DFT results

monoclinic HfO₂ (space group P2₁/c), (F_O + Sn_Hf) complex | hybrid DFT (HSE06) | net spin moment (charge +1) 0 μB | net spin moment (charge -1) 0 μB